We ran EAM (force field) on ZrAuCu2 (No. 25) (remark: doubtful: it relaxed to a cell whose proportions differ from the given one's by over 8%; without LO-TO splitting) and found that its highest zone-center phonon is 205 cm⁻¹. When Sn2HfF8 (No. 12) is calculated with rVV10 (remark: without LO-TO splitting), the highest zone-center phonon is 576 cm⁻¹. When In4Co (No. 139) is calculated with HSE12s (remark: without LO-TO splitting), the highest zone-center phonon is 180 cm⁻¹. We ran Stillinger-Weber (force field) on Hg3SSe2 (No. 156) (at 8 GPa) (remark: without LO-TO splitting) and found that its highest zone-center phonon is 377 cm⁻¹.